DFT results

Crystal; Space group; System; Theory; Remark; Result
LaNb2Fe9; C2/m; Ti substituting for Nb, 1 in 6; DFT-r2SCAN; doubtful; ΔE_sub -0.7 eV
ScZr2In3; Cmmm; Ti(Sc) center, 1 in 6; DFT-HSE06; -; "electronic DOS in a window of about ±0.4 eV centered on the Fermi energy 0.488 states/eV per atom; degree of spin polarisation around E_F -6.90 %; largest atomic spin magnetic moment 1.442 μ_B"
HfZrS2Se2; C2/m; nanosheet, 2 layers; HSE03; -; electron affinity (EA) 5.1 eV
FePt4Pd; P4/mmm; (110) surface, 5.8 Å film; HISS; -; net magnetization 0.9 μ_B/atom
Cs5AuAs2; R-3m; Zn(Au) center, 1 in 4; r2SCAN+rVV10; doubtful; ΔE_sub 1.0 eV
Tl3AsSeS2; Cm; -; DFT-r2SCAN; -; m_e* 0.76 m₀
Ti2W2CN; I-4m2; (100) surface plane, 8.4 Å film; vdW-DF; -; work function Φ 3.6 eV
Ti3TaIn2; P4/mmm; -; PET-OMat-S (machine-learned potential); -; "arithmetic mean of the Voigt and Reuss shear moduli 44.61 GPa; Young's modulus E in the Hill approximation 117.0 GPa; elastic tensor component C11 133.7 GPa; elastic tensor component C12 97.89 GPa; elastic tensor component C13 89.29 GPa; elastic tensor component C33 115.6 GPa"
copper germanium selenide; P31m; V(Cu)^{0} center (site 2 of 2), 36-atom cell, from the pure elements; DFT-PBEsol; -; energy of formation 0.4 eV
tetragonal zirconium dioxide; -; Sn(Zr) center, 1 in 16; DFT-r2SCAN; -; ΔE_sub 6.0 eV
Y4Al2O; -; slab model of the (100) surface, about 11 Å thick (on the ordered crystal's own axes), with In for the outermost Y; DFT-PBEsol; -; "mean nearest-neighbour distance 2.559 angstrom; thickness t measured between outermost atomic centres 10.08 angstrom; d_NN between a substituted site and the rest of the film 2.355 angstrom"
Hf2CSb; R-3m; -; PET-MAD-S 1.6 (machine-learned potential); -; B_0 133 GPa
CaCr2Se4; P2/m; S(Se) center (4-fold site), 1 in 16; r2SCAN+rVV10; -; "net spin magnetization integrated over the cell 24 μ_B; largest atomic spin magnetic moment 3.080 μ_B"
Ca2TeF2; I4/mmm; Ag(Ca) center, 1 in 10; SCAN; doubtful: it includes the strain energy of another functional's geometry; ΔE_sub 4.7 eV
Li4CuNCl2; Immm; (100) surface plane, 5.4 Å film; DFT-PBEsol; -; surface energy γ 1.0 J m⁻²
YScMn2CSi2; Cm; (010) surface, 7.4 Å film; r2SCAN+rVV10; -; "electronic DOS in a window of about ±0.2 eV centered on the Fermi energy 0.555 states/eV per atom; degree of spin polarisation around E_F -7.83 %; largest atomic spin magnetic moment 2.890 μ_B"
Pd2InGa; P63/mmc; -; DFT-HSE06; doubtful: it includes the strain energy of another functional's geometry; E_f -0.7 eV atom⁻¹
LiEuO2; Pnma; (100) surface plane, 11.3 Å film; DFT-PBEsol; -; net magnetization 1.5 μ_B/atom
Sc3Zr; P6_3/mmc; -; DFT-PBEsol; -; electronic DOS in a window of about ±0.2 eV centered on the Fermi energy 1.811 states/eV per atom
RhAl2; P-62m; -; r2SCAN+SOC; -; electronic DOS in a window of about ±0.2 eV centered on the Fermi energy 0.264 states/eV per atom
SrAg2Zn; R-3m; (11-20) surface, 9.1 Å film; DFT-HSE06; -; work function Φ 3.4 eV
GdNiSb; F-43m; Cu substituting for Ni, 1 in 8; DFT-PBEsol; -; "lattice parameter a 6.321 angstrom; average of the 8 shortest interatomic distances from the doping site 2.772 angstrom; ΔV/V (per-atom volumes) 0.551 %"
HfTa7C8; P2/m; neutral Hf-on-Ta antisite (site 2 of 5), 32-atom cell, from the pure elements; DFT-PBEsol; -; energy of formation -0.8 eV
Pb4S3Se; Pmmn; (010) surface plane, 9.0 Å film; DFT-HSE06; -; calculated bandgap energy 1.5 eV